Computed values

trigonal PdRh<sub>2</sub>Al<sub>3</sub> in No. 164 | DFT (r2SCAN) (remark: doubtful: the cell and its end members may not have kept one structure) | mixing enthalpy with respect to Pm-3m RhAl and Pm-3m PdAl: 49.22 meV atom⁻¹